Calculated properties

| compound | symmetry | method | highest spin moment of any atom [Bohr magnetons] |
|---|---|---|---|
| CrBaP₂O₇ | P-1, No. 2 | PBEsol+U | 3.835 |